DFT results

1. Ni2Ca3Si2 [Pbcm]: DFT (r2SCAN) formation energy -0.53 eV/atom
2. GaNi2FeN [P4/mmm]: DFT (r2SCAN) formation energy -0.18 eV/atom
3. CrCa2AsO6 [P21/m]: r2SCAN+U formation energy -2.52 eV/atom
4. BaAu2Zn9 [I41/amd]: DFT (r2SCAN) formation energy -0.29 eV/atom
5. C17H20ClN [P21]: r2SCAN+rVV10 formation energy -0.07 eV/atom
6. HgNaCsSe2 [Cmme]: r2SCAN+rVV10 formation energy -1.00 eV/atom
7. In3ZnLa3 [C2/m]: DFT (r2SCAN) formation energy -0.60 eV/atom
8. Rh2NiNa2S6 [C2/m]: DFT (r2SCAN) formation energy -0.77 eV/atom